Calculations on TiZrHfN2 (space group Cm) with r2SCAN meta-GGA yield an electronic density of states near the Fermi level (within about 0.4 eV) of 0.411 states/eV per atom and an energy relative to the composition-weighted average of Zr2TiN2 and Hf2TiN2 in their C2/m forms of 2.648 meV/atom.
With DFT (PBEsol), we obtain for the (100) surface plane of GaZnTiHf (space group I-4m2) (4.1 Å slab) a γ_surf of 1.84 J m⁻².
Calculations on Cl substituting for S (site 4 of 5) in Ge4Sb4S5Te5 (space group P1) (1 in 10) with r²SCAN+rVV10 yield a theoretical ε(lowest unoccupied) − ε(highest occupied) of 0.000 eV.
With LAK, we obtain for a free-standing 2D crystal of MoO2Cl2 an electron affinity of 5.87 eV.
Calculations on the (100) surface of PbSnSe2 (space group P4/nmm) (4.4 Å film) with PET-MAD-S 1.6 (machine-learned potential) yield a γ_surf of 0.20 J m⁻².
With DFT (PBEsol), we obtain for the (110) surface of TiMnIrZn (space group F-43m) (4.2 Å film) (remark: doubtful) a work function Φ of 4.38 eV.
With DFT (PBEsol), we obtain for P_As[0] in Al2Ga2P3As (space group C2) (32-atom host supercell, chemical potentials taken from the elemental phases) a formation energy E_f of -0.24 eV.
Calculations on Zr_Ca in scheelite WCaO4 (doped with 25% zirconium) with r2SCAN meta-GGA (remark: doubtful: the moment doesn't fit the electron count, so bands are partly filled on this k-mesh) yield a theoretical largest E_g near the Fermi energy of 3.107 eV and a theoretical ε(lowest unoccupied) − ε(highest occupied) of 0.000 eV.
Calculations on Ni_Cd in zinc-blende CdS (site fraction 1/16) with DFT (PBEsol) yield a M_tot per cell of 2 μ_B and a maximum spin magnetic moment on a single atom of 1.181 μ_B.
Calculations on SrSn2Te3 (space group P-3m1) with GLLB-SC yield a hole effective mass m_h* harmonically averaged over directions of 0.219 m0.
Calculations on Ag6AsPSe8 (space group Pm) with PET-MAD-S 1.6 (machine-learned potential) yield a B_0 of 40 GPa.
Calculations on Cu2NiPt (space group I-4m2) with DFT (PBEsol) yield a second-order elastic constant C44 of 106.3 GPa and a Poisson's ratio (Voigt–Reuss–Hill average) of 0.351.